Ga₃In₂P₄Sb [Imm2, #44] was studied in DFT (PBEsol), where its K0 equals 69 GPa.